{"compound": "H interstitial in an amorphous In-Mg mixed oxide (In:Mg = 5:1 by moles of metal)", "system": "145-atom supercell, sample 1", "method": "HSE06 + transition-state theory with r2SCAN prefactors", "remark": "a learned potential made the glass; the activation energy is too high, to judge by measurements on In-Ga-Zn oxides", "lg(D / cm² s⁻¹) at 100 °C for q = +1": -19.1, "lg(D / cm² s⁻¹) at 200 °C for q = +1": -15.6, "lg(D / cm² s⁻¹) at 300 °C for q = +1": -13.3, "lg(D / cm² s⁻¹) at 400 °C for q = +1": -11.7}
{"compound": "H at an interstitial site in amorphous In-Hf-Zn oxide (In:Hf:Zn = 3:1:2 at. ratio)", "system": "145-atom supercell, sample 4", "method": "r2SCAN + transition-state theory", "remark": "a learned potential made the glass; the activation energy is too high, to judge by measurements on In-Ga-Zn oxides", "lg(D / cm² s⁻¹) at 100 °C for q = +1": -19.1, "lg(D / cm² s⁻¹) at 200 °C for q = +1": -15.6, "lg(D / cm² s⁻¹) at 300 °C for q = +1": -13.3, "lg(D / cm² s⁻¹) at 400 °C for q = +1": -11.7}
{"compound": "H_i in a-Ga₂O₃", "system": "180-atom supercell, sample 4", "method": "HSE06 + transition-state theory with r2SCAN prefactors", "remark": "a learned potential made the glass; the activation energy is too high, to judge by measurements", "lg(D / cm² s⁻¹) at 100 °C for q = +1": -16.6, "lg(D / cm² s⁻¹) at 200 °C for q = +1": -13.5, "lg(D / cm² s⁻¹) at 300 °C for q = +1": -11.5}
{"compound": "H interstitial in an amorphous In-Ge mixed oxide (In:Ge = 5:1 by moles of metal)", "system": "averaged across samples", "method": "HSE06 (relaxed in HSE06) + transition-state theory with r2SCAN prefactors", "remark": "a learned potential made the glass; the activation energy is too high, to judge by measurements on In-Ga-Zn oxides", "log10 D (cm²/s) at 100 °C, EF at the CBM, with trapping in charge state -1": -16.7, "log10 D (cm²/s) at 200 °C, EF at the CBM, with trapping in charge state -1": -13.6, "log10 D (cm²/s) at 300 °C, EF at the CBM, with trapping in charge state -1": -11.5, "log10 D (cm²/s) at 400 °C, EF at the CBM, with trapping in charge state -1": -10.1}
{"compound": "O vacancy in amorphous In–Ga–Zn–O with a cation ratio In:Ga:Zn of 2:3:1", "system": "174-atom supercell, sample 4", "method": "DD-PBE0 + transition-state theory with r2SCAN prefactors", "remark": "a learned potential made the glass; not checked against measurements; corrected for the glass's own relaxation", "lg(D / cm² s⁻¹) at 100 °C for q = +2": -17.9, "lg(D / cm² s⁻¹) at 200 °C for q = +2": -14.3, "lg(D / cm² s⁻¹) at 300 °C for q = +2": -11.9, "lg(D / cm² s⁻¹) at 400 °C for q = +2": -10.2}
{"compound": "interstitial H in amorphous In2O3 (in cells of 150 atoms)", "system": "150-atom supercell, sample 5", "method": "DD-PBE0 + transition-state theory with r2SCAN prefactors", "remark": "a learned potential made the glass; the activation energy is too high, to judge by measurements on In-Ga-Zn oxides", "lg(D / cm² s⁻¹) at 100 °C for q = +1": -16.7, "lg(D / cm² s⁻¹) at 200 °C for q = +1": -13.3, "lg(D / cm² s⁻¹) at 300 °C for q = +1": -11.1, "lg(D / cm² s⁻¹) at 400 °C for q = +1": -9.6}
{"compound": "H at an interstitial site in amorphous In-Ga-Zn oxide (In:Ga:Zn = 4:1:1 at. ratio)", "system": "averaged across samples", "method": "HSE06 + transition-state theory with r2SCAN prefactors", "remark": "a learned potential made the glass; the activation energy is too high, to judge by measurements", "lg(D / cm² s⁻¹) at 100 °C for q = +1": -18.8, "lg(D / cm² s⁻¹) at 200 °C for q = +1": -15.1, "lg(D / cm² s⁻¹) at 300 °C for q = +1": -12.7}
{"compound": "H at an interstitial site in amorphous In-Sn-Zn oxide (In:Sn:Zn = 3:1:2 at. ratio)", "system": "145-atom supercell, sample 3", "method": "HISS + transition-state theory with r2SCAN prefactors", "remark": "a learned potential made the glass; the activation energy is too high, to judge by measurements on In-Ga-Zn oxides", "lg(D / cm² s⁻¹) at 100 °C for q = +1": -17.0, "lg(D / cm² s⁻¹) at 200 °C for q = +1": -13.7, "lg(D / cm² s⁻¹) at 300 °C for q = +1": -11.5, "lg(D / cm² s⁻¹) at 400 °C for q = +1": -10.1}